{"compound": "ordered Pd₄Te₀.₅Se₀.₅", "space_group": "C2", "system": "+2% biaxial strain parallel to (001)", "method": "HSE06", "theoretical band-gap energy [eV]": 0.0}
{"compound": "Xe", "space_group": "Im-3m", "method": "DD-r2SCANH", "theoretical band-gap energy [eV]": 10.1, "expt.": "Xe (solid, Fm-3m): band gap 9.32 eV (4.2 K, exciton absorption series limit)"}
{"compound": "In₂Ga₂AsSb₃", "space_group": "R-3m", "system": "lattice parameters set to In₂Ga₂PSb₃ values", "method": "LDA", "theoretical band-gap energy [eV]": 0.0}
{"compound": "MgZnS2", "space_group": "Pmc21", "system": "-3.6% uniaxial strain along [010]", "method": "LDA", "theoretical band-gap energy [eV]": 2.3}
{"compound": "lutetium gallium fluoride (LuGaF₆)", "space_group": "R-3", "method": "HSE06", "theoretical band-gap energy [eV]": 8.8}
{"compound": "niobium phosphide (NbP₂)", "space_group": "C2/m", "system": "-3% biaxial strain parallel to (010)", "method": "SG4", "theoretical band-gap energy [eV]": 0.0}
{"compound": "beta-As₂Te₃", "system": "under uniaxial strain of +2.4% in the [0001] direction", "method": "r2SCAN+D3(BJ)", "theoretical band-gap energy [eV]": 0.3, "expt.": "unstrained As2Te3 (amorphous): optical gap 0.82 eV (298 K, Tauc gap)"}
{"compound": "lithium bismuth oxide (LiBiO₃)", "space_group": "R3c", "system": "lattice parameters set to LiNbO₃ values", "method": "GW (G0W0 from PBEsol)", "theoretical band-gap energy [eV]": 2.0, "expt.": "unstrained LiBiO3 (Pccn): optical gap 1.8 eV (diffuse reflectance)"}
{"compound": "ZrTi4Se10", "space_group": "P-3m1", "system": "at 4 GPa", "method": "HSE06+D3(BJ)", "theoretical band-gap energy [eV]": 0.0}
{"compound": "intermetallic CrFeIr₂", "space_group": "P2/m", "method": "optB88-vdW", "theoretical band-gap energy [eV]": 0.0}
{"compound": "MgBi2O6", "space_group": "P42/mnm", "system": "+3% uniaxial strain along [110]", "method": "r2SCAN", "remark": "doubtful", "theoretical band-gap energy [eV]": 0.0, "expt.": "unstrained MgBi2O6 (P42/mnm): optical gap 1.61 eV (diffuse reflectance)"}
{"compound": "molybdenum rhenium sulfide (MoReS₄)", "space_group": "P-6m2", "method": "vdW-DF-cx", "theoretical band-gap energy [eV]": 0.0}
{"compound": "C₄H₅IN₂O", "space_group": "P-1", "system": "pressure: 8 GPa", "method": "TASK", "theoretical band-gap energy [eV]": 3.8}
{"compound": "C₃₀H₂₀OS", "space_group": "P-1", "method": "TM", "theoretical band-gap energy [eV]": 1.3}
{"compound": "intermetallic Ni₄FeGa₅", "space_group": "P4/mmm", "system": "lattice parameters set to Ru₄FeGa₅ values", "method": "PBEsol+DMFT", "theoretical band-gap energy [eV]": 0.0}
{"compound": "K3NaAg2SbBi", "space_group": "Pm", "system": "Pm order with 52% unlike pairs", "method": "MN12-SX", "remark": "doubtful: a label or description may not fit the structure that was computed", "theoretical band-gap energy [eV]": 1.4}
{"compound": "CH4N2Se", "space_group": "P-421m", "system": "+3% biaxial strain in the (001) plane, other dimensions held", "method": "DD-r2SCANH", "theoretical band-gap energy [eV]": 6.5}
{"compound": "cobalt chloride (CoCl₃)", "space_group": "P-31m", "method": "HSE06", "theoretical band-gap energy [eV]": 3.1}
{"compound": "YCuP₂Te₆", "space_group": "P-31c", "system": "lattice parameters set to YCuP₂Se₆ values", "method": "r2SCAN+D3(BJ)", "theoretical band-gap energy [eV]": 0.0}
{"compound": "Pb2HgO2Cl2", "space_group": "C2/m", "method": "DSH", "theoretical band-gap energy [eV]": 3.7}
{"compound": "titanium vanadium chromium nitride (TiVCr₂N₄)", "space_group": "P2/m", "method": "PBEsol", "remark": "doubtful: it relaxed to a cell whose proportions differ from the given one's by over 8%", "theoretical band-gap energy [eV]": 0.0}
{"compound": "C5H8Cl8Nb2O5", "space_group": "P21/c", "method": "DD-r2SCANH", "theoretical band-gap energy [eV]": 4.9}
{"compound": "Sn₂OF₂", "space_group": "P4₂/nmc", "method": "r2SCAN", "theoretical band-gap energy [eV]": 2.5}
{"compound": "Cu2CdTiSe4", "space_group": "Fmm2", "method": "r2SCANh", "theoretical band-gap energy [eV]": 1.4}